tetragonal ScZr4N4 [I4/m], N-site P (PN), substitution level 1/16 by r²SCAN → D(E) averaged from about 0.4 eV below to about 0.4 eV above EF 0.359 states/eV per atom
tetragonal Ba2MgGa4Al3 [P-4m2], neutral Ba vacancy (VBa), supercell size: 30 atoms by r²SCAN → D(E) averaged from about 0.4 eV below to about 0.4 eV above EF 0.347 states/eV per atom
tetragonal LaYSbO2 [I4mm], neutral B in an interstitial position (B_i), supercell size: 25 atoms by rev-vdW-DF2 → D(E) averaged from about 0.4 eV below to about 0.4 eV above EF 0.087 states/eV per atom
orthorhombic Y2AuIn8 [Cmmm], neutral antisite Y on the In sublattice (YIn) (site 3 of 3), supercell size: 33 atoms by PBEsol → D(E) averaged from about 0.4 eV below to about 0.4 eV above EF 0.432 states/eV per atom
monoclinic Sc5S7 [C2/m] by r²SCAN+D3(BJ)-ATM → D(E) averaged from about 0.4 eV below to about 0.4 eV above EF 0.236 states/eV per atom
MoNi2Si2 [P4/mbm], neutral Ni-on-Mo antisite, 30-atom cell by r²SCAN+rVV10 → D(E) averaged from about 0.4 eV below to about 0.4 eV above EF 0.273 states/eV per atom
Sr5Bi3 [P63/mcm], Ba substituting for Sr (3-fold site), 1 in 20 by r²SCAN → D(E) averaged from about 0.4 eV below to about 0.4 eV above EF 0.272 states/eV per atom
orthorhombic ordered Hf0.5Ti1.5Ga [Pmc21] by r²SCAN → D(E) averaged from about 0.4 eV below to about 0.4 eV above EF 1.005 states/eV per atom
orthorhombic Pt3Si [Pnma] by PBEsol → D(E) averaged from about 0.4 eV below to about 0.4 eV above EF 0.292 states/eV per atom
monoclinic Sr2IrGa2 [C2/m] by HSE12s → D(E) averaged from about 0.4 eV below to about 0.4 eV above EF 0.557 states/eV per atom
rhombohedral BaBiO3 [R-3], Hf substituting for Ba, 1 in 8 by PBEsol → D(E) averaged from about 0.4 eV below to about 0.4 eV above EF 0.144 states/eV per atom
cubic Y2PdAg [Fm-3m], Ag-site Pb (PbAg), 25% Pb doping by r²SCAN+rVV10 → D(E) averaged from about 0.4 eV below to about 0.4 eV above EF 0.646 states/eV per atom
tetragonal Sc2ZnGa [P4/mmm], Ga-site In (InGa), substitution level 1/8 by r²SCAN → D(E) averaged from about 0.4 eV below to about 0.4 eV above EF 0.588 states/eV per atom
rhombohedral Sc2SbBi [R-3m], neutral Sc vacancy (VSc), supercell size: 28 atoms by rev-vdW-DF2 → D(E) averaged from about 0.4 eV below to about 0.4 eV above EF 0.344 states/eV per atom
tetragonal Ir3PtGa4 [P4/mmm] by N12 → D(E) averaged from about 0.4 eV below to about 0.4 eV above EF 0.265 states/eV per atom
orthorhombic La2CoO4 [Cmce] by PBEsol → D(E) averaged from about 0.4 eV below to about 0.4 eV above EF 0.334 states/eV per atom, spin polarization near EF -60.28 %, highest spin magnetic moment among all atomic sites 1.390 Bohr magnetons [observed: ordered moment = 2.9 μB (for Co)]
cubic CaAgZn4 [F-43m], Ca-site Sc (ScCa), substitution level 1/4 by HSE06 → D(E) averaged from about 0.4 eV below to about 0.4 eV above EF 0.347 states/eV per atom
La2AgAl7 [P-4m2], Sn substituting for Al (site 2 of 5), 1 in 28 by r²SCAN+D3(BJ)-ATM+SOC → D(E) averaged from about 0.4 eV below to about 0.4 eV above EF 0.360 states/eV per atom
cubic HfTaAl4 [F-43m], neutral Hf vacancy (VHf), supercell size: 48 atoms by optPBE-vdW → D(E) averaged from about 0.4 eV below to about 0.4 eV above EF 0.416 states/eV per atom
monoclinic Ba2C2Br [C2/c] by LDA (remark: doubtful: the average over energy may be far from the value at the Fermi level itself, and can even change the other way) → D(E) averaged from about 0.4 eV below to about 0.4 eV above EF 0.366 states/eV per atom
ScCo2C [P6222], neutral C vacancy, 36-atom cell by PBEsol → D(E) averaged from about 0.4 eV below to about 0.4 eV above EF 0.889 states/eV per atom, spin polarization near EF -14.83 %, net spin magnetic moment per cell 3.297 Bohr magnetons, highest spin magnetic moment among all atomic sites 0.824 Bohr magnetons
PdNi7 [Fm-3m], Au substituting for Pd, 1 in 4 by PBEsol → D(E) averaged from about 0.4 eV below to about 0.4 eV above EF 1.519 states/eV per atom, highest spin magnetic moment among all atomic sites 0.710 Bohr magnetons
La2Ni2GeAs [P-6m2], Al substituting for Ge, 1 in 4 by r²SCAN → D(E) averaged from about 0.4 eV below to about 0.4 eV above EF 0.674 states/eV per atom
CaTaAs2 [R-3m], Si substituting for As, 1 in 14 by r²SCAN-L → D(E) averaged from about 0.4 eV below to about 0.4 eV above EF 0.442 states/eV per atom
tetragonal TiRu2Pt2Al3 [P4mm] by r²SCAN-L → D(E) averaged from about 0.4 eV below to about 0.4 eV above EF 0.344 states/eV per atom
orthorhombic Au2Ag [Fddd] by HSE06 → D(E) averaged from about 0.4 eV below to about 0.4 eV above EF 0.251 states/eV per atom
tetragonal Nb5Au2 [I4/mmm] by HSE12 → D(E) averaged from about 0.4 eV below to about 0.4 eV above EF 0.673 states/eV per atom
tetragonal RuPt2CuAl2 [P-4m2], neutral Cu vacancy (VCu), supercell size: 24 atoms by PBEsol → D(E) averaged from about 0.4 eV below to about 0.4 eV above EF 0.730 states/eV per atom
CrSnO2 [R-3m], neutral O vacancy, 28-atom cell by optB88-vdW+U → D(E) averaged from about 0.4 eV below to about 0.4 eV above EF 0.155 states/eV per atom, spin polarization near EF 7.31 %, net spin magnetic moment per cell 20.98 Bohr magnetons, highest spin magnetic moment among all atomic sites 3.077 Bohr magnetons
LaRh2P2 [P3221], neutral Rh interstitial, 30-atom cell by HSE12 → D(E) averaged from about 0.4 eV below to about 0.4 eV above EF 0.296 states/eV per atom
trigonal Ti6AlAs2 [P31m], neutral antisite Al on the As sublattice (AlAs), supercell size: 27 atoms by r²SCAN → D(E) averaged from about 0.4 eV below to about 0.4 eV above EF 0.698 states/eV per atom
4Hb-tantalum(IV) selenide [P63/mmc] by HSE03 → D(E) averaged from about 0.4 eV below to about 0.4 eV above EF 0.468 states/eV per atom